DFT results

1. perovskite phase of NaTaO3, (001) thin film, +1% in-plane biaxial strain, P21/m, pseudocubic setting with a ≤ b, single domain, clamped cell, 0 K: PBEsol (remark: the same calculation in r2SCAN+rVV10 missed its lab check; a very soft mode makes the permittivity uncertain normal to the film; the soft mode is very sensitive to the pseudopotentials) Tr(ε_static)/3 720, static out-of-plane permittivity 144, static relative permittivity along the a axis 510, static dielectric tensor component εbb 1500, zero-frequency relative permittivity for E ∥ c 145
2. monoclinic (P21/c) Hf0.5Zr0.5O2 with Ba on 6.25% of the cation sites and compensating vacancies on 3.12% of the O sites, clamped to the polar phase's (111) plane at -2% biaxial strain, in its own lowest orientation, one quasi-random Hf15Zr15Ba2O62 cell: r2SCAN (remark: not checked against measurements) εr^S (static, mean) 20.5, strain-clamped static permittivity along the film normal, long axis at ~55° and twofold axis at ~55° to the normal, normal within its acute angle 20.4, average ion-clamped dielectric constant ε∞ 4.65, smallest principal static relative permittivity, strain-clamped 16.0, middle principal static relative permittivity at fixed strain 21.3, highest principal static k value at fixed strain 24.2
3. polar orthorhombic (space group No. 29) ZrO2 with Ce on 12.5% of cation sites, the dopants arranged to fill adjacent cation planes normal to c in turn, Zr28Ce4O64 periodic cell, no epitaxial constraint, relaxed lattice: HSE06 εr^S (static, mean) 28.2, static k value along the long a-axis at fixed strain 22.9, ε22(0), electronic plus ionic, at fixed strain 29.0, static relative permittivity εr along the polar c-axis at constant strain 32.7
4. (Al,Gd):ZrO2, tetragonal P42/nmc, 3.12% Al plus 3.12% Gd cation-site substitution with compensating vacancies on 1.56% of O sites, zero pressure, one Zr30AlGdO63 SQS: r2SCAN+rVV10 (remark: this method missed its lab check) εr^S (static, mean) 41.9, smallest principal static relative permittivity, strain-clamped 19.8, middle principal static relative permittivity at fixed strain 50.1, highest principal static k value at fixed strain 55.9
5. monoclinic HfO2, space group P21/c, doped with lead (3.12% of cation sites) and containing 1.56% compensating oxygen vacancies, zero pressure, one Hf31PbO63 SQS: r2SCAN εr^S (static, mean) 18.3, smallest principal static relative permittivity, strain-clamped 15.3, middle principal static relative permittivity at fixed strain 19.2, highest principal static k value at fixed strain 20.3
6. t-ZrO2:Gd (P42/nmc) with 12.5% Gd on the cation sublattice and 3.12% charge-compensating V_O on the O sublattice, epitaxially strained to the (001) plane of the polar phase at 0% biaxial strain, in its own lowest-energy orientation, single Zr28Gd4O62 SQS: r2SCAN (remark: the same calculation in r2SCAN+rVV10 missed its lab check; the tetragonal cell is distorted, and is tetragonal only on average) εr^S (static, mean) 33.9, static relative permittivity perpendicular to the film plane, strain held fixed, 4-fold axis lying in the plane 36.9, smallest principal static relative permittivity, strain-clamped 23.9, middle principal static relative permittivity at fixed strain 36.8, highest principal static k value at fixed strain 40.9
7. polar Pca2₁ HfO2 containing Mg on 3.12% of cation sites together with compensating O-site vacancies on 1.56% of O sites, (111) film, εxx = εyy = -2%, single SQS cell (Hf31MgO63): r2SCAN+rVV10 (remark: not checked against measurements) εr^S (static, mean) 19.9, κ along the surface normal of the film (static, fixed strain) 21.4, average ion-clamped dielectric constant ε∞ 4.67, static k value along the long a-axis at fixed strain 17.6, ε22(0), electronic plus ionic, at fixed strain 20.8, static relative permittivity εr along the polar c-axis at constant strain 21.1
8. m-phase ZrO2 (P21/c), Sn dopant at 6.25% of cation sites, non-charge-compensated O vacancies at 3.12% of O sites, zero pressure, one Zr30Sn2O62 SQS: r2SCAN (remark: not checked against measurements) εr^S (static, mean) 21.5, average ion-clamped dielectric constant ε∞ 5.08, smallest principal static relative permittivity, strain-clamped 17.9, middle principal static relative permittivity at fixed strain 22.6, highest principal static k value at fixed strain 24.1
9. (Y,Sc):ZrO2, tetragonal P42/nmc, 6.25% Y plus 6.25% Sc cation-site substitution with compensating vacancies on 3.12% of O sites, zero pressure, one Zr28Y2Sc2O62 SQS: LDA (remark: the same calculation in r2SCAN+rVV10 missed its lab check) εr^S (static, mean) 33.3, smallest principal static relative permittivity, strain-clamped 26.2, middle principal static relative permittivity at fixed strain 32.8, highest principal static k value at fixed strain 40.9
10. P42/nmc HfO2 containing 12.5 cation% V and compensating cation vacancies on 3.12% of the cation sites, zero pressure, one Hf27V4O64 SQS: LDA (remark: the same calculation in r2SCAN+rVV10 missed its lab check; the tetragonal cell is distorted, and is tetragonal only on average) εr^S (static, mean) 28.4, smallest principal static relative permittivity, strain-clamped 20.3, middle principal static relative permittivity at fixed strain 29.0, highest principal static k value at fixed strain 35.9
11. Gd,Ti-codoped m-HfO2 (P21/c), 12.5% Gd and 6.25% Ti per cation site, compensating V_O on 3.12% of O sites, zero pressure, one Hf26Gd4Ti2O62 SQS: r2SCAN εr^S (static, mean) 19.6, smallest principal static relative permittivity, strain-clamped 15.4, middle principal static relative permittivity at fixed strain 19.7, highest principal static k value at fixed strain 23.9
12. t-ZrO2:Bi (P42/nmc) with 12.5% Bi on the cation sublattice and 3.12% charge-compensating V_O on the O sublattice, zero pressure, one Zr28Bi4O62 SQS: LDA (remark: the same calculation in r2SCAN+rVV10 missed its lab check; the tetragonal cell is distorted, and is tetragonal only on average) εr^S (static, mean) 37.1, smallest principal static relative permittivity, strain-clamped 26.0, middle principal static relative permittivity at fixed strain 38.5, highest principal static k value at fixed strain 46.8
13. HfO2 in the monoclinic P21/c structure with 3.12% O-site vacancies, uncompensated, in its most stable orientation for a coherent match to the (001) plane of the polar polymorph under 0% biaxial strain, Hf32O62 supercell: PBEsol (remark: not checked against measurements) εr^S (static, mean) 18.6, static εzz at fixed strain, z along the film normal, the long axis along z and the twofold axis normal to z 15.4, average ion-clamped dielectric constant ε∞ 5.52, smallest principal static relative permittivity, strain-clamped 15.1, middle principal static relative permittivity at fixed strain 19.9, highest principal static k value at fixed strain 20.8
14. Pca2₁ Hf0.5Zr0.5O2 with 6.25% Ge on the cation sites, (001) film, εxx = εyy = 0%, single SQS cell (Hf15Zr15Ge2O64): r2SCAN+rVV10 (remark: not checked against measurements) εr^S (static, mean) 24.2, κ along the surface normal of the film (static, fixed strain) 26.7, average ion-clamped dielectric constant ε∞ 4.85, static k value along the long a-axis at fixed strain 19.4, ε22(0), electronic plus ionic, at fixed strain 26.6, static relative permittivity εr along the polar c-axis at constant strain 26.7
15. t-HfO2:Be (P42/nmc) with 9.38% Be on the cation sublattice and 4.69% charge-compensating V_O on the O sublattice, zero pressure, one Hf29Be3O61 SQS: PBEsol (remark: the same calculation in r2SCAN+rVV10 missed its lab check; the tetragonal cell is distorted, and is tetragonal only on average) εr^S (static, mean) 27.1, smallest principal static relative permittivity, strain-clamped 20.4, middle principal static relative permittivity at fixed strain 24.9, highest principal static k value at fixed strain 36.0
16. MgO in the rock-salt structure with Be occupying 1 of the 16 Mg sites in the cell, (001) film at +2% biaxial strain, space group Cm, pseudocubic axes a ≤ b, single domain at 0 K and fixed strain: LDA (remark: the same calculation in r2SCAN+rVV10 missed its lab check; r2SCAN+rVV10 misses the rise in permittivity seen in real (Be,Mg)O films) Tr(ε_static)/3 10.8, static out-of-plane permittivity 8.78, static relative permittivity along the a axis 11.8, static dielectric tensor component εbb 11.8, zero-frequency relative permittivity for E ∥ c 8.79
17. tetragonal P42/nmc HfO2 co-doped with Nb on 12.5% of cation sites and N on 6.25% of anion sites, zero pressure, one Hf28Nb4O60N4 SQS: HSE06 (remark: the same calculation in r2SCAN+rVV10 missed its lab check; the tetragonal cell is distorted, and is tetragonal only on average) εr^S (static, mean) 40.1, smallest principal static relative permittivity, strain-clamped 18.8, middle principal static relative permittivity at fixed strain 47.0, highest principal static k value at fixed strain 54.6
18. Hf0.5Zr0.5O2 in the monoclinic P21/c structure with 1.56% O-site vacancies, uncompensated, zero pressure, one Hf16Zr16O63 SQS: PBEsol (remark: not checked against measurements) εr^S (static, mean) 19.4, average ion-clamped dielectric constant ε∞ 5.33, smallest principal static relative permittivity, strain-clamped 15.8, middle principal static relative permittivity at fixed strain 20.1, highest principal static k value at fixed strain 22.4
19. Pca2₁ Hf0.5Zr0.5O2 with 12.5% Ce on the cation sites, (111) film, εxx = εyy = 0%, single SQS cell (Hf14Zr14Ce4O64): LDA (remark: not checked against measurements) εr^S (static, mean) 25.7, κ along the surface normal of the film (static, fixed strain) 25.5, average ion-clamped dielectric constant ε∞ 5.66, static k value along the long a-axis at fixed strain 22.2, ε22(0), electronic plus ionic, at fixed strain 27.3, static relative permittivity εr along the polar c-axis at constant strain 27.5
20. 12.5% Si-substituted polar orthorhombic ZrO2 (Pca21) with layer-by-layer dopant filling of adjacent cation planes normal to a, Zr28Si4O64 periodic cell, no epitaxial constraint, relaxed lattice: HSE06 εr^S (static, mean) 26.8, static k value along the long a-axis at fixed strain 20.0, ε22(0), electronic plus ionic, at fixed strain 27.4, static relative permittivity εr along the polar c-axis at constant strain 33.1
21. (La, Ta)-codoped t-ZrO2 (P42/nmc) with dopants on 6.25% and 6.25% of cation sites, respectively, zero pressure, one Zr28La2Ta2O64 SQS: PBEsol (remark: the same calculation in r2SCAN+rVV10 missed its lab check) εr^S (static, mean) 49.8, smallest principal static relative permittivity, strain-clamped 23.4, middle principal static relative permittivity at fixed strain 57.0, highest principal static k value at fixed strain 68.8
22. polar Pca2₁ Hf0.5Zr0.5O2 containing La on 6.25% of cation sites together with compensating O-site vacancies on 1.56% of O sites, (111) film, εxx = εyy = -1%, single SQS cell (Hf15Zr15La2O63): LDA (remark: not checked against measurements) εr^S (static, mean) 23.2, κ along the surface normal of the film (static, fixed strain) 23.8, average ion-clamped dielectric constant ε∞ 5.30, static k value along the long a-axis at fixed strain 20.5, ε22(0), electronic plus ionic, at fixed strain 24.4, static relative permittivity εr along the polar c-axis at constant strain 24.6
23. HfO2 (polar orthorhombic, No. 29) doped with Gd and Nb on 6.25% and 6.25% of the cation sites respectively, zero pressure, one Hf28Gd2Nb2O64 SQS: HSE06 εr^S (static, mean) 22.5, static k value along the long a-axis at fixed strain 19.5, ε22(0), electronic plus ionic, at fixed strain 24.6, static relative permittivity εr along the polar c-axis at constant strain 23.3
24. layered perovskite Sr3Ti2O7 (Ruddlesden-Popper type) with Pb occupying 1 of the Sr sites in every 2 formula units, stress-free, space group P1, the ideal Ruddlesden-Popper cell's axes a ≤ b, single domain at 0 K and fixed strain: LDA (remark: the same calculation in r2SCAN+rVV10 missed its lab check; the cell is polar, so this may be a frozen ferroelectric's response) Tr(ε_static)/3 104, static relative permittivity along the a axis 158, static dielectric tensor component εbb 115, zero-frequency relative permittivity for E ∥ c 40.1